Calculated properties

GeTe, sheet, +3% biaxial strain in its plane by PBEsol -> mh* (harmonic average over directions) 0.181 m0, energy relative to the unstrained structure 14.70 meV/atom, average in-plane stress (tensile positive) 1.627 N/m
TaTi2S4Se2 (P-3m1) by optB88-vdW (remark: doubtful: it includes the strain energy of another functional's geometry) -> ΔHf -1.37 eV per atom